Computed values

* Sr3Cu4Al2(1 1 0) slab [C2/m], 8.0 Å thick film: PBEsol WF 2.9 eV